With harmonic transition-state theory on optB88-vdW//rev-vdW-DF2, we obtain for Ti(N(CH$_{3}$)$_{2}$)(NH)* + H* → Ti(NH)* + HN(CH$_{3}$)$_{2}$* on the N/Ti-terminated TiN(100) surface (remark: the same calculation in rev-vdW-DF2 missed its lab check on barriers; the saddle is only one stage's, and another may be higher; DFT didn't follow the whole path) a log10 of the forward rate constant in s⁻¹ (200 °C, per site at unit coverages) of -4.5, a log10 of the forward rate constant in s⁻¹ (300 °C, per site at unit coverages) of -1.3, a log10 of the forward rate constant in s⁻¹ (400 °C, per site at unit coverages) of 0.9 and a log10 of the backward rate constant in s⁻¹ (300 °C, per site at unit coverages) of 8.5.

Calculations on *SiBr$_{2}$I$_{2}$ → *SiBrI$_{2}$ + *Br on TaSi$_{2}$(10-12) (Si-terminated) with harmonic transition-state theory on RPBE//rev-vdW-DF2 (remark: the path may rise further; only an estimate, as no saddle converged; further bonds break past the saddle) yield a log10 of the backward rate constant in s⁻¹ (300 °C, per site at unit coverages) of 0.2 and a log10 of the reaction probability per collision from the gas (300 °C) of -11.1.